Simulation summary

Calculations on Mg2CdZn2Se5 (R3m, #160) with r2SCAN meta-GGA yield an electron effective mass of 0.15 m₀.
With MS2, we obtain for CdZn4S4Se (I-4m2, #119) an electron effective mass of 0.17 m₀.
With DFT (PBEsol), we obtain for LiAl2NbO6 (R3, #146) (remark: doubtful) an electron effective mass of 2.41 m₀.
With DFT (PBEsol), we obtain for ordered GaP0.2As0.8 (I-4m2, #119) an electron effective mass of 0.04 m₀.